Y2WO6 (space group Cm) / DFT (r2SCAN) / shear modulus: 71.8 GPa / Young's modulus: 190 GPa
Na3BS3 (space group R-3c) / DFT (PBE) / shear modulus: 6 GPa
Li4BN2I (space group I4_1/amd, tetragonal) / DFT (r2SCAN) / shear modulus: 12 GPa / Young's modulus: 31 GPa
LaPdSb2 (space group P4/nmm) / DFT (r2SCAN) / shear modulus: 28 GPa / Young's modulus: 75 GPa
Tl3HgBr5 (space group I4/mcm) / r²SCAN+rVV10 / shear modulus: 8 GPa / Young's modulus: 22 GPa
Nb2TaO3 (space group P4/mmm, tetragonal) / DFT (r2SCAN) / shear modulus: 164 GPa / Young's modulus: 409 GPa
Au4GdSi2 (space group Cmmm, orthorhombic) / DFT (PBE) / shear modulus: 31.2 GPa / Young's modulus: 86 GPa
W2Ni2BeSi (space group Cmcm) / DFT (r2SCAN) / shear modulus: 172.9 GPa / Young's modulus: 430 GPa
PtIr5Sc2 (space group P4/mmm, tetragonal) / DFT (r2SCAN) / shear modulus: 126 GPa / Young's modulus: 326 GPa
SnSb2Te4 (space group R-3m, rhombohedral) / r²SCAN+rVV10 / shear modulus: 23 GPa / Young's modulus: 56 GPa
Al2Pt5Si (space group Pbam, orthorhombic) / DFT (PBE) / shear modulus: 34 GPa / Young's modulus: 95 GPa
Ni2ScSi3 (space group I4/mmm, tetragonal) / DFT (r2SCAN) / shear modulus: 83 GPa / Young's modulus: 211 GPa
RuPdPt7Pb (space group I4/mmm) / DFT (r2SCAN) / shear modulus: 64 GPa / Young's modulus: 175 GPa
BaPdSi3 (space group I4mm) / DFT (r2SCAN) / shear modulus: 47 GPa / Young's modulus: 119 GPa
rock-salt LuS (space group Fm-3m) / DFT (PBE) / shear modulus: 42.3 GPa / Young's modulus: 112 GPa
famatinite Cu3SbS4 (space group I-42m, tetragonal) / DFT (PBE) / shear modulus: 26 GPa / Young's modulus: 69 GPa